Simulation summary

crystal  symmetry  system  functional  work function [eV]
Mg$_{2}$ZnSb$_{2}$  P3m1  (01$\bar{1}$1) surface, Sb-terminated, with Zn beneath  r2SCAN  4.80
La$_{2}$MnAgAs$_{2}$O$_{2}$  P$\bar{4}$m2  (100) surface, LaAgAsO-terminated, with LaMnAsO beneath  r2SCAN  3.45